First-principles data

r2SCAN+rVV10 gives 4H-SiC(0001), with one H on each top Si atom, after adsorbing 4.1 HF per nm² (0.98 nm² surface cell) (remark: a rebuilt layer, which a real surface needn't reach; from a provisional projection; on the hexagonally stacked one of this polytype's two terraces) a mean pre-modification ICOHP of the unbroken back bonds to C for a lifted surface Si atom that binds 3 added F of -7.02 eV and an average ICOHP(Si–C) after modification over the back bonds that remain intact for a lifted surface Si bound to 3 added F of -7.86 eV.

r2SCAN+rVV10 predicts that H-adsorbed diamond(100) (θ = 23.7 H/nm², clean starting surface: 2×1, symmetric dimers) (1.01 nm² surface cell) (remark: a rebuilt layer, which a real surface needn't reach; from a provisional projection; r2SCAN+rVV10's magnetism here may be an artefact) has a mean ICOHP of the intact C–C back bonds before modification, for surface C bonded to 1 H of the added atoms of -12.16 eV and a final-state average ICOHP of the unbroken back bonds to C of surface C atoms having 1 added H neighbors of -10.42 eV.